Simulation summary

Formula; Case; Theory; Remark; Result
amorphous oxide of In and Zn in the atomic ratio 1:1; O atom (neighbours In at 2.01 Å (which has 5 O), Zn at 2.08 Å (4 O), In at 2.12 Å (6 O), In at 2.38 Å (6 O)), non-defective cell, melt-quench realization 2, spectrum broadened by 1 eV, photon energies calibrated using the experimental ZnO peak; r2SCAN with half a core hole; "not checked against measurements; a learned potential made the glass"; "maximum cross-section σ_max of the 1st of 4 O K-edge absorption peaks 0.99 Mb; σ_abs at O K-edge peak 2 of 4 0.95 Mb; O K-edge XAS peak height (absolute cross section, 3rd of 4 peaks) 0.93 Mb; maximum cross-section of the 4th of 4 peaks in the O K-edge absorption spectrum 0.39 Mb"
amorphous mixed oxide of indium, gallium and zinc in the atomic proportions 1:2:1; O atom (neighbours Ga at 1.82 Å (which has 4 O), Zn at 1.92 Å (4 O), Zn at 1.93 Å (4 O)), defect-free, quenched sample 2, rearranged to a lower-energy structure, broadened by 1 eV, energy axis aligned to the experimental ZnO peak; r2SCAN with half a core hole; "not checked against measurements; a learned potential made the glass"; "maximum cross-section σ_max of the 1st of 4 O K-edge absorption peaks 1.15 Mb; σ_abs at O K-edge peak 2 of 4 1.11 Mb; O K-edge XAS peak height (absolute cross section, 3rd of 4 peaks) 0.62 Mb; maximum cross-section of the 4th of 4 peaks in the O K-edge absorption spectrum 0.57 Mb"
amorphous mixed oxide of indium, gallium and zinc in the atomic proportions 1:1:4; O atom (neighbours Ga at 1.82 Å (which has 4 O), Zn at 1.92 Å (4 O), In at 2.19 Å (6 O)), non-defective cell, melt-quench realization 2, spectrum broadened by 1 eV, photon energies calibrated using the experimental ZnO peak; r2SCAN with a full core hole; "not checked against measurements; a learned potential made the glass"; "maximum cross-section σ_max of the 1st of 4 O K-edge absorption peaks 1.03 Mb; σ_abs at O K-edge peak 2 of 4 0.81 Mb; O K-edge XAS peak height (absolute cross section, 3rd of 4 peaks) 0.75 Mb; maximum cross-section of the 4th of 4 peaks in the O K-edge absorption spectrum 0.49 Mb"
amorphous InGaZnO₄; O atom (neighbours Ga at 1.87 Å (which has 4 O), In at 2.09 Å (6 O), In at 2.13 Å (5 O), Zn at 2.31 Å (5 O)), defect-free, quenched sample 7, rearranged to a lower-energy structure, broadened by 1 eV, energy axis aligned to the experimental ZnO peak; LAK with a full core hole on r2SCAN geometries; "not checked against measurements; a learned potential made the glass"; "maximum cross-section σ_max of the 1st of 2 O K-edge absorption peaks 1.26 Mb; σ_abs at O K-edge peak 2 of 2 0.75 Mb"
amorphous mixed oxide of indium, gallium and zinc in the atomic proportions 1:3:6; O atom (neighbours Ga at 1.90 Å (which has 5 O), Zn at 1.91 Å (4 O), Zn at 2.01 Å (5 O), Zn at 2.22 Å (4 O)), non-defective cell, melt-quench realization 4, spectrum broadened by 1 eV, photon energies calibrated using the experimental ZnO peak; LAK with a full core hole on r2SCAN geometries; "not checked against measurements; a learned potential made the glass"; "maximum cross-section σ_max of the 1st of 3 O K-edge absorption peaks 1.10 Mb; σ_abs at O K-edge peak 2 of 3 0.62 Mb; O K-edge XAS peak height (absolute cross section, 3rd of 3 peaks) 0.69 Mb"
amorphous mixed oxide of indium, gallium and zinc in the atomic proportions 3:1:2; "O atom (of a hydroxyl; neighbours Ga at 1.91 Å (which has 4 O), Zn at 1.92 Å (4 O); H at 0.988 Å; 0.99 Å from the defect) at interstitial H (charge +1; as a hydroxyl; nearest metals Zn at 2.2 Å, Ga at 2.5 Å, Ga at 2.8 Å, Zn at 2.8 Å and In at 3.0 Å), broadening of 1 eV, energy axis shifted so the ZnO peak matches experiment"; r2SCAN with a full core hole; "not checked against measurements; a learned potential made the glass"; X-ray absorption cross section at the single peak of the oxygen K edge 1.53 Mb
amorphous Ga2O3; O atom (neighbours Ga at 1.93 Å (which has 4 O), Ga at 1.94 Å (4 O), Ga at 2.07 Å (5 O), Ga at 2.30 Å (5 O)), defect-free, quenched sample 1, 1 eV broadening, energy scale calibrated to ZnO's measured peak; LAK with a full core hole on r2SCAN geometries; "not checked against measurements; a learned potential made the glass"; "maximum cross-section σ_max of the 1st of 2 O K-edge absorption peaks 1.42 Mb; σ_abs at O K-edge peak 2 of 2 0.92 Mb"
amorphous In-Ga-Zn oxide (In:Ga:Zn = 2:1:2); O atom (neighbours Ga at 1.78 Å (which has 4 O), Ga at 1.91 Å (5 O), In at 2.15 Å (6 O)), defect-free, quenched sample 4, 1 eV broadening, energy scale calibrated to ZnO's measured peak; r2SCAN with half a core hole; "not checked against measurements; a learned potential made the glass"; "maximum cross-section σ_max of the 1st of 3 O K-edge absorption peaks 0.97 Mb; σ_abs at O K-edge peak 2 of 3 1.03 Mb; O K-edge XAS peak height (absolute cross section, 3rd of 3 peaks) 0.96 Mb"
amorphous oxide of In and Ga in the atomic ratio 3:1; O atom (neighbours Ga at 1.87 Å (which has 5 O), Ga at 1.88 Å (5 O), In at 2.35 Å (6 O)), non-defective cell, melt-quench realization 1, spectrum broadened by 1 eV, photon energies calibrated using the experimental ZnO peak; r2SCAN with a full core hole; "not checked against measurements; a learned potential made the glass"; "maximum cross-section σ_max of the 1st of 4 O K-edge absorption peaks 1.05 Mb; σ_abs at O K-edge peak 2 of 4 0.74 Mb; O K-edge XAS peak height (absolute cross section, 3rd of 4 peaks) 0.62 Mb; maximum cross-section of the 4th of 4 peaks in the O K-edge absorption spectrum 0.55 Mb"
amorphous In-Ga-Zn oxide (In:Ga:Zn = 5:1:3); O atom (neighbours Ga at 1.87 Å (which has 4 O), Zn at 1.98 Å (4 O), In at 2.14 Å (5 O), Zn at 2.31 Å (4 O)), defect-free, quenched sample 4, 1 eV broadening, energy scale calibrated to ZnO's measured peak; r2SCAN with a full core hole; "not checked against measurements; a learned potential made the glass"; "maximum cross-section σ_max of the 1st of 2 O K-edge absorption peaks 1.35 Mb; σ_abs at O K-edge peak 2 of 2 0.40 Mb"
amorphous mixed oxide of indium, gallium and zinc in the atomic proportions 10:1:1; "O atom (neighbours Ga at 1.90 Å (which has 4 O), In at 2.09 Å (5 O), In at 2.29 Å (6 O), In at 2.29 Å (4 O); 2.69 Å from the defect) at an O vacancy (charge 0; the missing O was bonded to 3 In; nearest metals In at 2.0 Å, In at 2.1 Å, In at 2.3 Å, In at 2.9 Å and Zn at 3.2 Å), broadening of 1 eV, energy axis shifted so the ZnO peak matches experiment"; r2SCAN with half a core hole; "not checked against measurements; a learned potential made the glass; it may ionize in a larger cell"; "maximum cross-section σ_max of the 1st of 3 O K-edge absorption peaks 0.68 Mb; σ_abs at O K-edge peak 2 of 3 0.94 Mb; O K-edge XAS peak height (absolute cross section, 3rd of 3 peaks) 0.94 Mb"
amorphous In-Zn oxide (In:Zn = 1:3); "O atom (neighbours Zn at 1.85 Å (which has 4 O), Zn at 1.86 Å (4 O), In at 2.02 Å (6 O); 3.45 Å from the defect) at an O vacancy (charge +2; the missing O was bonded to 4 Zn; nearest metals Zn at 2.4 Å, Zn at 2.5 Å, Zn at 2.6 Å, Zn at 2.6 Å and Zn at 3.3 Å), 1 eV broadening, energy scale calibrated to ZnO's measured peak"; r2SCAN with half a core hole; "not checked against measurements; a learned potential made the glass; includes a lasting rearrangement of the glass"; "maximum cross-section σ_max of the 1st of 4 O K-edge absorption peaks 0.82 Mb; σ_abs at O K-edge peak 2 of 4 0.77 Mb; O K-edge XAS peak height (absolute cross section, 3rd of 4 peaks) 0.83 Mb; maximum cross-section of the 4th of 4 peaks in the O K-edge absorption spectrum 0.58 Mb"
amorphous In-Ga-Zn oxide (In:Ga:Zn = 3:1:1); "O atom (of a hydroxyl; neighbours In at 2.27 Å (which has 6 O), In at 2.28 Å (6 O), In at 2.62 Å (6 O); H at 0.972 Å; 0.97 Å from the defect) at interstitial H (charge +1; as a hydroxyl; nearest metals In at 2.6 Å, In at 2.6 Å, In at 3.0 Å, Ga at 3.2 Å and In at 3.8 Å), 1 eV broadening, energy scale calibrated to ZnO's measured peak"; LAK with a full core hole on r2SCAN geometries; "not checked against measurements; a learned potential made the glass"; "maximum cross-section σ_max of the 1st of 2 O K-edge absorption peaks 1.86 Mb; σ_abs at O K-edge peak 2 of 2 0.81 Mb"
amorphous In-Ga oxide (In:Ga = 1:1); O atom (neighbours In at 2.12 Å (which has 5 O), In at 2.19 Å (6 O), In at 2.22 Å (6 O), Ga at 2.22 Å (5 O)), defect-free, quenched sample 2, 1 eV broadening, energy scale calibrated to ZnO's measured peak; LAK with a full core hole on r2SCAN geometries; "not checked against measurements; a learned potential made the glass"; "maximum cross-section σ_max of the 1st of 2 O K-edge absorption peaks 0.99 Mb; σ_abs at O K-edge peak 2 of 2 0.82 Mb"
amorphous mixed oxide of indium, gallium and zinc in the atomic proportions 1:3:2; O atom (neighbours Zn at 1.93 Å (which has 5 O), In at 2.10 Å (6 O), In at 2.12 Å (6 O)), non-defective cell, melt-quench realization 3, spectrum broadened by 1 eV, photon energies calibrated using the experimental ZnO peak; r2SCAN with a full core hole; "not checked against measurements; a learned potential made the glass"; "maximum cross-section σ_max of the 1st of 4 O K-edge absorption peaks 0.76 Mb; σ_abs at O K-edge peak 2 of 4 0.97 Mb; O K-edge XAS peak height (absolute cross section, 3rd of 4 peaks) 0.63 Mb; maximum cross-section of the 4th of 4 peaks in the O K-edge absorption spectrum 0.44 Mb"
amorphous In-Ga-Zn oxide (In:Ga:Zn = 4:2:3); O atom (neighbours In at 2.04 Å (which has 5 O), In at 2.08 Å (5 O), In at 2.15 Å (6 O)), defect-free, quenched sample 3, rearranged to a lower form, 1 eV broadening, energy scale calibrated to ZnO's measured peak; LAK with a full core hole on r2SCAN geometries; "not checked against measurements; a learned potential made the glass"; "maximum cross-section σ_max of the 1st of 2 O K-edge absorption peaks 0.93 Mb; σ_abs at O K-edge peak 2 of 2 0.76 Mb"